Computed values

Within optB88-vdW, LaPtSb (F-43m, No. 216) is found to have a shear modulus (Hill average) of 29.34 GPa, a Young's modulus (Hill average) of 78.80 GPa, an elastic constant C11 of 142.6 GPa, an elastic constant C12 of 54.19 GPa, an elastic constant C44 of 22.17 GPa and a Poisson's ratio (Hill average) of 0.343.
Within GGA-PBEsol, NaAgCdGeO4 (I-4, No. 82) (on the lattice of NaAgCdPbO4) (remark: without LO-TO splitting) is found to have a highest zone-center phonon of 636 cm-1.